## O as an interstitial at the interface of TiSi(101) on Si(001), 1.69×10¹⁴ per cm²
HSE06 results
remark: another sort of site lies lower; an idealized interface; the same calculation in r2SCAN failed its lab check
segregation energy (from the interior of Si): -0.28 eV
segregation energy (from the interior of TiSi): -1.22 eV
partition energy (inside TiSi less inside Si): 0.94 eV
shift of the electron barrier (doped less clean): -0.08 eV

## Zr (0001) on BeTe (110)
r2SCAN+rVV10 results
shortest distance across: 2.55 Å
interface dipole: 0.40 eV

## cubic CdS (110) on CuGaS2 (110)
r2SCAN+rVV10 results
work of separation: 0.52 J/m²
shortest distance across: 2.36 Å
interface dipole: -0.21 eV

## AlP (100)/ZnSnP2 (100) interface, coincidence cell 3
r2SCAN+rVV10 results
remark: not checked against measurements
valence offset (film less substrate): -0.76 eV
conduction offset (film less substrate): -0.17 eV

## CsBr (110)/ZnTiO3 (10-14) interface
r2SCAN+rVV10 with HSE06 band edges results
valence offset (film less substrate): 0.77 eV
conduction offset (film less substrate): 1.57 eV

## a-HfO2 with a crystalline WYN2 overlayer, with 4.5 interfacial O atoms per nm²
r²SCAN results
remark: a learned potential made the glass
work function of the parted electrode: 3.912 eV

## Pt2Si (112) on InSb (110)
r2SCAN+rVV10 results
shortest distance across: 2.63 Å
interface dipole: 1.13 eV

## TaNi2Ga/Si (110)
r2SCAN with HSE06 band edges results
remark: this method failed its lab check
electron barrier: 0.45 eV
hole barrier: 0.67 eV

## ScAs on CdZnTe2(001)
r²SCAN results
interface energy: 0.23 J/m²

## a-ZrO2 with a Hf3Sb overlayer
r2SCAN with HSE06 band edges results
remark: a learned potential made the glass; doubtful
hole barrier: 4.211 eV

## HfSiO4 (101) with a Pt (111) overlayer
r2SCAN+rVV10 with HSE06 band edges results
electron barrier: 4.85 eV

## cubic CdS (100)/RuS2 (100) interface
r2SCAN+rVV10 with HSE06 band edges results
valence offset (film less substrate): -0.88 eV
conduction offset (film less substrate): -0.52 eV